Simulation summary

Rh vacancy on Si-terminated B20 RhSi(110), unreconstructed surface, lowest-energy termination | RPBE + transition-state theory with r²SCAN vibrations (remark: the same calculation in r2SCAN missed its lab check on pure metals' adatoms; a lower path may exist) | log10 of the defect diffusion coefficient in cm²/s at 300 °C perpendicular to [001] -17.4 | log10 of the mass-transfer surface diffusivity δs·Ds in cm^3/s across [001] at 100 °C, stoichiometric composition -43.4 | log10 of the mass-transfer surface diffusivity δs·Ds in cm^3/s across [001] at 300 °C, stoichiometric composition -31.1 | log10 of the mass-transfer surface diffusivity δs·Ds in cm^3/s across [001] at 400 °C, stoichiometric composition -27.7
Ru adatom on the Al/Ru-terminated (110) surface of Os₂Al₃-type Ru₂Al₃, unreconstructed | r²SCAN + transition-state theory with r²SCAN vibrations (remark: this method missed its lab check on pure metals' adatoms; its lowest form is Ru on Al's site plus Al adatom; uses lower magnetic states in which it wasn't relaxed; this ideal face wouldn't be stable in equilibrium) | log10 of the defect diffusion coefficient along [1̄10] in cm²/s at 300 °C -11.4 | log10 of the surface diffusion coefficient for mass transport times layer thickness, δD_s in cm³/s, at 100 °C along [1̄10] for the stoichiometric crystal -45.5 | log10 of the surface diffusion coefficient for mass transport times layer thickness, δD_s in cm³/s, at 300 °C along [1̄10] for the stoichiometric crystal -33.2 | log10 of the surface diffusion coefficient for mass transport times layer thickness, δD_s in cm³/s, at 400 °C along [1̄10] for the stoichiometric crystal -29.8
V_Al on the Al-terminated (100) surface of CsCl-type OsAl, unreconstructed surface, lowest-energy termination | PBEsol + transition-state theory with r²SCAN vibrations (remark: the same calculation in r2SCAN missed its lab check on pure metals' adatoms) | lg D_defect (D in cm²/s, 300 °C) -14.1 | lg(δD) for surface mass transport, δD in cm³/s, T = 100 °C, stoichiometric crystal -42.8 | lg(δD) for surface mass transport, δD in cm³/s, T = 300 °C, stoichiometric crystal -30.8 | lg(δD) for surface mass transport, δD in cm³/s, T = 400 °C, stoichiometric crystal -27.5
the Ru adatom on hcp Ru(10-11), ideal cut, lowest-energy termination | r²SCAN + transition-state theory with r²SCAN vibrations (remark: this method missed its lab check; uses lower magnetic states in which it wasn't relaxed) | log10 of the defect diffusion coefficient in cm²/s at 300 °C perpendicular to [010] -11.5 | log10 of the surface-layer thickness times mass-transport surface diffusivity, δD_s, in cm³/s at 100 °C, transverse to [010] -33.6 | log10 of the surface-layer thickness times mass-transport surface diffusivity, δD_s, in cm³/s at 300 °C, transverse to [010] -25.3 | log10 of the surface-layer thickness times mass-transport surface diffusivity, δD_s, in cm³/s at 400 °C, transverse to [010] -23.0
Al₃Os₂ in I4/mmm, Osᵢ defect | r²SCAN + transition-state theory with r²SCAN vibrations (remark: this method missed its lab check on diffusion in compounds; its lowest form is Os on Al's site plus Al interstitial; a lower path may exist; uses lower magnetic states in which it wasn't relaxed) | log10(D_defect,c / cm² s⁻¹) at 300 °C -9.3
adsorbed zirconium atom on the Si/Zr-terminated (001) facet of ZrSi₂ in the C49 structure, unreconstructed | RPBE + transition-state theory with r²SCAN vibrations (remark: the same calculation in r2SCAN missed its lab check on pure metals' adatoms; its lowest form is Zr on Si's site plus Si adatom; a lower path may exist; uses lower magnetic states in which it wasn't relaxed; this ideal face wouldn't be stable in equilibrium) | log10 of the defect diffusion coefficient in cm²/s at 300 °C perpendicular to [100] -28.4 | log10 of the mass-transfer surface diffusivity δs·Ds in cm^3/s across [100] at 100 °C, stoichiometric composition -75.0 | log10 of the mass-transfer surface diffusivity δs·Ds in cm^3/s across [100] at 300 °C, stoichiometric composition -51.6 | log10 of the mass-transfer surface diffusivity δs·Ds in cm^3/s across [100] at 400 °C, stoichiometric composition -45.2
HfSi (hafnium monosilicide) in Pnma, V_Si defect | PBEsol + transition-state theory with r²SCAN vibrations (remark: the same calculation in r2SCAN missed its lab check on diffusion in compounds) | log10(D_defect,b / cm² s⁻¹) at 300 °C -10.1
Ru₂Si in Pnma, V_Ru-V_Si divacancy | RPBE + transition-state theory with r²SCAN vibrations (remark: the same calculation in r2SCAN missed its lab check on diffusion in compounds; its lowest form is 2 × Ru vacancy plus Ru on Si's site; a lower path may exist) | log10(D_defect,b / cm² s⁻¹) at 300 °C -17.2